DFT results

Task: estimate the PET-OMAD-S (machine-learned potential) result for HfIn₃N₄ (Pm3̄m).
Answer: average volume per atom 12 Å³/atom